Calculated properties

Cs2BaZn2Se4 (C2/m)
functional: AM05
remark: doubtful
hole mass (harmonic mean over directions): 0.939 m_e

InBPAs (Pmm2)
functional: DFT-PBEsol
remark: without LO-TO splitting
highest zone-center phonon: 785 cm-1

Na2PdH6 (Fm-3m)
functional: DFT (r2SCAN)
remark: without LO-TO splitting
highest zone-center phonon: 2006 cm-1

HfFe5 (F-43m)
functional: DFT (r2SCAN)
lowest optical phonon at the zone centre (negative if imaginary): 163.0 cm⁻¹

TaMoW8 (P-1)
functional: PET-MAD-S 1.6 (machine-learned potential)
shear modulus (Hill average): 117.3 GPa
Young's modulus (Hill average): 299.0 GPa
Poisson's ratio (Hill average): 0.274
longitudinal speed of sound in a polycrystal: 4.571 km/s
transverse speed of sound in a polycrystal: 2.551 km/s
elastic Debye temperature: 334.9 K

ditin trisulfide (C2/m)
functional: rVV10
remark: doubtful: it relaxed to a cell whose proportions differ from the given one's by over 8%
density of states within about 0.2 eV of the Fermi level: 0.369 states/eV per atom

Zr3Cu (P4/mmm)
functional: hybrid DFT (HSE06)
remark: without LO-TO splitting
highest zone-center phonon: 193 cm-1

Ca4TiSiO8 (Cmmm)
functional: MACE-MPA-0 (machine-learned potential)
volume: 11.7 Å³/atom

Ti3ReAu2 (P4/mmm)
functional: PBEsol+SOC
density of states within about 0.2 eV of the Fermi level: 0.820 states/eV per atom
largest spin moment on one atom: 0.682 μB
largest orbital moment on one atom, in size: 0.025 μB

Cs3KGaI5 (P1)
functional: DFT-PBEsol
volume: 49.1 Å³/atom

PtAg2Cu (Cmmm)
functional: HISS
volume: 15.6 Å³/atom

CdP2 (Pna21), +2.4% biaxial strain in the (001) plane
functional: hybrid DFT (HSE06)
calculated band gap: 2.10 eV
measured: unstrained CdP2 (phase not stated): band gap 2.02 eV

NiPdP (P-62m)
functional: DFT (r2SCAN)
volume: 12.9 Å³/atom

Zr5Mo (C2/m), -1.2% (001) biaxial strain
functional: DFT (r2SCAN)
remark: without LO-TO splitting
highest zone-center phonon: 200 cm-1

Cd3ZnSTe3 (R3m)
functional: DFT (LDA)
calculated smallest direct gap: 0.201 eV

L-Mg2NF, +2% (110) biaxial strain
functional: GW (G0W0@PBEsol)
calculated band gap: 3.86 eV

SrTiCl6 (R-3m)
functional: WC
remark: doubtful: it relaxed to a cell whose proportions differ from the given one's by over 8%
calculated smallest direct gap: 2.219 eV

MgHfAg4 (Cmmm), under 1.5 GPa pressure
functional: HSE03
density of states within about 0.2 eV of the Fermi level: 0.351 states/eV per atom

ordered Pd4Te0.5S0.5 (P-4)
functional: CHGNet 0.3.0 (machine-learned potential)
volume: 16.4 Å³/atom

Ga2CS (I-42d)
functional: DFT-PBEsol
bulk modulus: 113 GPa

TaRuGe (P-6m2)
functional: DFT (r2SCAN)
remark: without LO-TO splitting
highest zone-center phonon: 274 cm-1

Ta3Nb2 (I4/mmm)
functional: LDA+SOC
density of states within about 0.2 eV of the Fermi level: 1.512 states/eV per atom

MoWTi2Si2Ge6 (C2)
functional: PET-OMAD-S (machine-learned potential)
formation energy: -0.36 eV/atom

LaPtAlSi2 (I4mm)
functional: DFT-PBEsol
resistivity at 300 K: 31.2 μΩ cm